r2SCAN meta-GGA gives ThFeCoAl [Pmma] a calculated energy gap of 0.00 eV.
r2SCAN meta-GGA predicts that WNi₅Cu₃ [Pmmn] has a mass per unit volume of 10.93 g/cm^3, an energy relative to competing phases of 30 meV per atom, a crystal binding energy relative to isolated atoms of 4.77 eV atom⁻¹ and a N(EF) of 0.49 per eV per atom.
r2SCAN+rVV10 gives BaLa4Y3Sb3Te5 [P4/mmm] a formation enthalpy of -1.64 eV atom⁻¹.
r2SCAN meta-GGA predicts that Ni2Pd2Pt5 [I4/mmm] has a calculated energy gap of 0.00 eV.